The (11-20) facet of AsBi2S in R-3m (4.0 Å film) was studied in r2SCAN, where its average DOS within approximately ±0.2 eV of the Fermi level equals 0.365 states/eV per atom.
The (100) facet of LaRhNiGa2 intermetallic in P4/nmm (8.5 Å film) was studied in BEEF-vdW, where its average DOS within approximately ±0.2 eV of the Fermi level equals 0.753 states/eV per atom.
Within BLYP, TiVWMn intermetallic in F-43m is found to have an average DOS within approximately ±0.2 eV of the Fermi level of 1.130 states/eV per atom and a mean magnitude of the group velocity on the Fermi surface of 3.812 10⁵ m/s.
The (101) facet of magnesium tin antimonide Mg4SnSb in P4/mmm (11.8 Å film) was studied in HSE06 (remark: doubtful), where its average DOS within approximately ±0.2 eV of the Fermi level equals 0.444 states/eV per atom.
Within LDA, the (111) facet of Pd in Fm-3m (4.5 Å film) is found to have an average DOS within approximately ±0.2 eV of the Fermi level of 2.496 states/eV per atom.
the ytterbium copper silicide YbCu2Si2 in I4/mmm was studied in HISS, where its average DOS within approximately ±0.2 eV of the Fermi level equals 0.240 states/eV per atom.
Within r2SCAN, a film, in (001) orientation, of Sc3Ir2Ga4 intermetallic (about 14 Å thick (on the ordered crystal's own axes)) is found to have an average DOS within approximately ±0.2 eV of the Fermi level of 0.522 states/eV per atom.
Ti3MoNi2 intermetallic in P4/mmm was studied in PBEsol, where its average DOS within approximately ±0.2 eV of the Fermi level equals 1.147 states/eV per atom, its isotropic shear modulus μ (Hill approximation) equals 49.34 GPa, its modulus of elasticity (Hill average) equals 135.1 GPa, its C11 equals 244.2 GPa, its C12 equals 163.6 GPa and its C13 equals 119.3 GPa.
Within LDA, Cu2P in Fm-3m is found to have an average DOS within approximately ±0.2 eV of the Fermi level of 0.383 states/eV per atom and a mean magnitude of the group velocity on the Fermi surface of 7.960 10⁵ m/s.
Within r2SCAN, the (101) facet of BaMgAu intermetallic in P4/nmm (15.9 Å film) is found to have an average DOS within approximately ±0.2 eV of the Fermi level of 0.680 states/eV per atom.
Within r²SCAN+SOC, the (11-20) facet of C2SSbZr4 in P-6m2 (6.8 Å film) is found to have an average DOS within approximately ±0.2 eV of the Fermi level of 0.516 states/eV per atom.
The (11-20) facet of Ni2Ag2In5Bi intermetallic in P3m1 (9.0 Å film) was studied in optPBE-vdW, where its average DOS within approximately ±0.2 eV of the Fermi level equals 0.473 states/eV per atom.
IrCo intermetallic in R-3m was studied in PBEsol, where its average DOS within approximately ±0.2 eV of the Fermi level equals 1.138 states/eV per atom, its mean magnitude of the group velocity on the Fermi surface equals 3.921 10⁵ m/s, its degree of spin polarisation around E_F equals -22.86 % and its highest spin moment of any atom equals 1.637 Bohr magnetons.
A (100) film of Rh4NiZn (about 13 Å thick (on the ordered crystal's own axes), with Pt for the outermost Ni) was studied in PBEsol, where its average DOS within approximately ±0.2 eV of the Fermi level equals 1.521 states/eV per atom.
Within r2SCAN, a (100) film of TiRhSi (about 12 Å thick, with Ta for the outermost Ti) is found to have an average DOS within approximately ±0.2 eV of the Fermi level of 0.627 states/eV per atom.
Within r2SCAN, the (001) surface of Nb2W8Mo in C2/m (6.8 Å film) is found to have an average DOS within approximately ±0.2 eV of the Fermi level of 0.929 states/eV per atom.
Within HISS, the (11-20) facet of Co3Zn intermetallic in R-3m (3.8 Å film) (remark: doubtful: the cells may be in different spin or electronic states, so their differences needn't come from the stated change) is found to have an average DOS within approximately ±0.2 eV of the Fermi level of 0.132 states/eV per atom, a degree of spin polarisation around E_F of 56.33 % and a highest spin moment of any atom of 1.979 Bohr magnetons.
Within r2SCAN, AgInSe2 in R-3m is found to have an average DOS within approximately ±0.2 eV of the Fermi level of 0.223 states/eV per atom and a mean magnitude of the group velocity on the Fermi surface of 3.520 10⁵ m/s.
Within r2SCAN, the (001) facet of titanium tantalum boride TiTaB3 in Cmcm (9.2 Å film) is found to have an average DOS within approximately ±0.2 eV of the Fermi level of 0.319 states/eV per atom.
Y2Pt2Bi in P4/mbm was studied in HSE06 (remark: doubtful), where its average DOS within approximately ±0.2 eV of the Fermi level equals 0.333 states/eV per atom.
The (001) surface of Ag2PO4 in Fddd (14.8 Å film) was studied in LDA, where its average DOS within approximately ±0.2 eV of the Fermi level equals 0.471 states/eV per atom.
The (100) facet of SrPtAgGa2 intermetallic in P4/nmm (4.4 Å film) was studied in HSE12s, where its average DOS within approximately ±0.2 eV of the Fermi level equals 0.487 states/eV per atom.
Within PBEsol, the (10-10) facet of Ti2RuAl3 intermetallic in P63/mmc (13.2 Å film) is found to have an average DOS within approximately ±0.2 eV of the Fermi level of 1.100 states/eV per atom.
Within r2SCAN, the (100) facet of IrCo7Ni2 intermetallic in C2/m (6.2 Å film) is found to have an average DOS within approximately ±0.2 eV of the Fermi level of 0.938 states/eV per atom, a degree of spin polarisation around E_F of -63.29 % and a highest spin moment of any atom of 2.045 Bohr magnetons.
A (0001) film of TaNi3 (about 13 Å thick, with Co for the outermost Ni) was studied in r2SCAN, where its average DOS within approximately ±0.2 eV of the Fermi level equals 0.576 states/eV per atom, its degree of spin polarisation around E_F equals -31.91 % and its highest spin moment of any atom equals 1.175 Bohr magnetons.
The (10-10) facet of Ni2Sn intermetallic in P63/mmc (11.0 Å film) was studied in r2SCAN, where its average DOS within approximately ±0.2 eV of the Fermi level equals 0.691 states/eV per atom.
Co2Pt intermetallic in C2/m was studied in HSEsol, where its average DOS within approximately ±0.2 eV of the Fermi level equals 0.243 states/eV per atom, its degree of spin polarisation around E_F equals -23.88 % and its highest spin moment of any atom equals 2.250 Bohr magnetons.
Within r2SCAN, the (101) facet of Zr4NbGa3 intermetallic in I4/mcm (11.7 Å film) is found to have an average DOS within approximately ±0.2 eV of the Fermi level of 0.998 states/eV per atom.
Nb3Rh intermetallic in Fm-3m was studied in HISS+SOC, where its average DOS within approximately ±0.2 eV of the Fermi level equals 0.435 states/eV per atom and its mean magnitude of the group velocity on the Fermi surface equals 4.011 10⁵ m/s.
Within r2SCAN, GaInPSb in P3m1 is found to have an average DOS within approximately ±0.2 eV of the Fermi level of 0.124 states/eV per atom.
Within HSE06, the (001) facet of yttrium indium telluride Y5InTe4 in I4/m (9.1 Å film) is found to have an average DOS within approximately ±0.2 eV of the Fermi level of 0.319 states/eV per atom.
Within r2SCAN, the (10-10) surface of MgRh3In2 in P-3m1 (3.9 Å film) is found to have an average DOS within approximately ±0.2 eV of the Fermi level of 0.841 states/eV per atom.